First-principles data

Within HISS, Sn$_2$PbS$_2$Se in Cmc2$_1$, #36 is found to have a calculated bandgap of 0.62 eV.

Be$_2$STe in I-42d, #122 was studied in DD-RSH-CAM, where its calculated largest E$_g$ near the Fermi energy equals 3.252 eV and its calculated E$_{gap}$ (HOMO-LUMO) equals 3.252 eV.

Within LDA, the (100) surface of IrRh3 in I4/mmm (7.6 Å film) is found to have a work function of 5.60 eV.

Al$_2$VCl$_8$ in C2/c, #15 was studied in r2SCAN+rVV10, where its calculated largest E$_g$ near the Fermi energy equals 2.703 eV and its calculated E$_{gap}$ (HOMO-LUMO) equals 2.703 eV.

Within HISS, the (100) surface of Pd3Cu7 in C2/m (6.4 Å film) (remark: doubtful) is found to have an electronic DOS in a window of about ±0.2 eV centered on the Fermi energy of 0.195 states/eV per atom.

Within PBEsol+DMFT, the (110) surface of MnCo2Ga8 in Cmmm (12.8 Å film) is found to have a calculated bandgap of 0.00 eV.

Neutral Zn on the Mg site (Zn$_\text{Mg}$) in InZn$_2$LaMg in I-4m2, #119 (25 atoms/cell) was studied in GGA-PBEsol, where its electronic DOS in a window of about ±0.4 eV centered on the Fermi energy equals 0.556 states/eV per atom.

A sheet of HfTe5 in Cm (1 layer) was studied in rVV10, where its cleavage energy E$_{cl}$ equals 0.36 J/m2.

Within r²SCAN, Sc$_4$SbS$_4$ in C2/m, #12 is found to have a mean atomic volume of 21.7 A^3/atom.

Within HSE06+D3(BJ), a neutral Te-on-S antisite (site 2 of 2) in Hf3S2Se3Te in Cm (27-atom cell, from the pure elements) (remark: doubtful: it includes the strain energy of another functional's geometry) is found to have a formation enthalpy of 1.24 eV.

Experiment gives VC0.5 (alloy, orthorhombic, Pbcn) a band gap of 0 eV (a metal, no gap). Within HSE, CV$_2$ in P-3m1, #164 is found to have a calculated bandgap of 0.00 eV.

P replacing Se (P$_\text{Se}$) in Ge$_3$SeTe$_2$ in P3m1, #156 (1/4 substitution) was studied in HSE (remark: doubtful: it includes the strain energy of another functional's geometry), where its substitution energy equals 1.07 eV.

Ca replacing Ba (Ca$_\text{Ba}$) (site 1 of 2) in YLa$_3$Ba$_4$Te$_8$ in R-3m, #166 (1/8 substitution) was studied in mBEEF, where its electronic DOS in a window of about ±0.4 eV centered on the Fermi energy equals 0.618 states/eV per atom.

An atomically thin sheet of CdAg$_2$P$_2$S$_6$ in C2/c, #15 (1L) was studied in r2SCAN+D3(BJ), where its conduction band minimum below the vacuum level equals 3.82 eV.

Within r²SCAN, the neutral Br self-interstitial (Br$_\text{i}$) in TlRbClBr in P4/mmm, #123 (32-atom cell, chemical potentials of the pure elements) is found to have a formation enthalpy of 0.32 eV.

The (110) surface of CuAg$_4$ in Pmmm, #47 (d$_{slab}$ = 4.5 Å) was studied in GGA-PBEsol, where its work function equals 4.74 eV.

Co2NiPt3Cu8 in C2 was studied in GGA-PBEsol, where its average distance d$_{avg}$ from Pt to the 12 nearest atoms equals 2.596 Å and its average distance d$_{avg}$ from Ni to the 12 nearest atoms equals 2.562 Å.

The (11-20) surface of Ni$_4$Pt$_2$Co in R3m, #160 (d$_{slab}$ = 6.5 Å) was studied in r²SCAN, where its mean nearest-neighbour distance equals 2.437 Å, its vertical distance between the film's topmost and bottommost nuclei equals 5.375 Å and its shortest interatomic distance equals 2.308 Å.

Within optB88-vdW, Ti substituting for V in Hf2VN3 in P-3m1 (1 in 4) (remark: doubtful: it includes the strain energy of another functional's geometry) is found to have a substitution energy of -1.63 eV.

Within r²SCAN, the (10-10) surface of Ba2In6Sn in P-3m1 (11.7 Å film) is found to have a work function of 2.97 eV.

The (010) surface of CdZnO2 in Cmc21 (12.6 Å film) was studied in r2SCAN+D3(BJ), where its specific surface energy equals 1.47 J/m2.

P substituting for Se (site 1 of 3) in Cu3SbSe4 in Pmn21 (1 in 16) was studied in r2SCAN+SOC, where its electronic DOS in a window of about ±0.4 eV centered on the Fermi energy equals 0.338 states/eV per atom.

Hg replacing In (Hg$_\text{In}$) in Fe$_2$CuInSe$_4$ in I-42m, #121 (1/4 substitution) was studied in HSE (remark: doubtful), where its net spin magnetic moment per cell equals 0.000 Bohr magnetons and its maximum spin magnetic moment on a single atom equals 3.504 Bohr magnetons.

Mo replacing Hf (Mo$_\text{Hf}$) (14-fold site) in AlHf$_3$N in Cmcm, #63 (1/18 substitution) was studied in r²SCAN, where its electronic DOS in a window of about ±0.4 eV centered on the Fermi energy equals 0.462 states/eV per atom.